{"compound": "Cu₂DyGe₂(103) surface", "space_group": "I4/mmm", "method": "DFT-PBEsol", "electron work function [eV]": 4.16}
{"compound": "C₃Mo₂Ti₂", "space_group": "R3̄m", "method": "DFT-r2SCAN", "surface energy for the energetically favored orientation and termination [J/m2]": 1.83, "work function ϕ of the energetically favoured termination of the easiest-to-form crystal face [eV]": 4.19}
{"compound": "MnO₄Se₅Th₄", "space_group": "C2/m", "method": "DFT-r2SCAN", "incompressibility [GPa]": 54}
{"compound": "In₃S₆Y(101̄) surface", "space_group": "P2₁/m", "method": "r²SCAN+rVV10", "ionization potential (IP) [eV]": 6.23}